Simulation summary

According to LAK + Boltzmann transport with a constant relaxation time, Ba2Mg3Si4 (space group C2/m) (r2SCAN structure, axes b < a < c) (remark: the same calculation in r2SCAN missed its lab check on Hall coefficients for a constant mean free path; a component's sign depends on the scattering that is assumed) has an ordinary ⟨R_H⟩ (295 K, B → 0, orientation average) of 53.0 ×10⁻¹⁰ m³/C. At the rev-vdW-DF2 level, Mo(NH2)(CO)(ads) on β-Mo2N(001) (Mo/N-term.) shows a shortest Mo–N bond length between adsorbate and surface of 2.03 Å, a shortest adsorbate-surface Mo-Mo bond length of 2.32 Å, a shortest C–Mo bond length between adsorbate and surface of 2.28 Å, a shortest O–Mo bond length between adsorbate and surface of 2.24 Å, a shortest N–Mo bond length between adsorbate and surface of 2.22 Å and an internal Mo-C bond length of the adsorbate of 2.03 Å.